orthorhombic Pb$_3$Ge$_3$Si$_2$ (Pmm2), lattice fixed to that of Sn$_3$Ge$_3$Si$_2$ | HSE | electronic density of states near the Fermi level (within about 0.2 eV): 0.122 states/eV per atom
tetragonal Zn$_2$Hg$_3$Te$_5$ (I$\bar{4}$m2) | Stillinger-Weber (force field) (remark: without LO-TO splitting) | highest-frequency Γ mode without LO–TO splitting: 258 cm⁻¹
orthorhombic Ta$_2$AuAl (Cmm2), lattice fixed to that of Ta$_2$AuZn | GGA-PBEsol | electronic density of states near the Fermi level (within about 0.2 eV): 0.516 states/eV per atom | Fermi velocity averaged over the Fermi surface: 4.037 10⁵ m/s | direction-averaged Drude plasma frequency: 4.332 eV | mean ρ$_0$ × λ over crystal directions: 15.45 10⁻¹⁶ Ω m²
orthorhombic Ba$_2$AlNi$_3$Ge$_4$ (C222) | r²SCAN (remark: doubtful: the cell and its end members may not have kept one structure) | mixing energy relative to BaAl$_2$Ge$_2$ and BaNi$_2$Ge$_2$ in the I4/mmm structure: 34.55 meV per atom